Q: What does r2SCAN meta-GGA give for the (111) surface of HfPdCuIn (F-43m)?
A: The specific surface energy is 1.67 J m-2.

Task: estimate the DFT (PBEsol) result for the RbK3Li12Si4O16 (100) surface (I4/m).
Answer: specific surface energy 0.72 J m-2

Q: What does r²SCAN+U give for the NiGeO3 (0001) surface (R-3)?
A: The specific surface energy is 1.05 J m-2.

Task: estimate the r²SCAN+rVV10 result for the BiTaO4 (1-10) surface (P-1).
Answer: specific surface energy 0.99 J m-2

Q: What does r²SCAN+rVV10 give for the CsPb2I5 (001) surface (I4/mcm)?
A: The specific surface energy is 0.22 J m-2.

Task: estimate the r2SCAN meta-GGA result for the BaCa7F16 (111) surface (Fm-3m).
Answer: specific surface energy 0.43 J m-2

Q: What does r2SCAN meta-GGA give for the HgPdP2O7 (100) surface (C2/c)?
A: The specific surface energy is 0.53 J m-2.

Q: What does r²SCAN+rVV10 give for the α-K2ZnBr4 (012) surface?
A: The specific surface energy is 0.23 J m-2.

Q: What does r²SCAN+rVV10 give for the Nowotny–Juza LiMgAs (111) surface (remark: may be polar)?
A: The specific surface energy is 0.82 J m-2.

Task: estimate the r2SCAN meta-GGA result for the MnN (110) surface (F-43m).
Answer: specific surface energy 1.41 J m-2

Task: estimate the r2SCAN meta-GGA result for the (100) surface of Sc2Ni2In (P4/mbm) (no spin).
Answer: specific surface energy 1.58 J m-2

Q: What does r2SCAN meta-GGA give for the Pd13Si2 (212) surface (P-1)?
A: The specific surface energy is 1.46 J m-2.